First-principles data

| crystal | case | theory | remark | quadrupole coupling C_Q of ¹⁷O [MHz] | field-gradient asymmetry η |
|---|---|---|---|---|---|
| a-InGaZnO₄ at a low density of 4.75 g/cm³ | O atom (bonded to 2 In and 1 Ga; 2.96 Å from the defect) at an O vacancy (charge 0; the missing O was bonded to 1 In, 1 Ga and 1 Zn; nearest metals In at 1.7 Å, Ga at 1.7 Å, Zn at 2.4 Å, Ga at 3.0 Å and Zn at 3.7 Å) | r2SCAN | such values missed their lab check; a learned potential made the glass | 4.83 | 0.53 |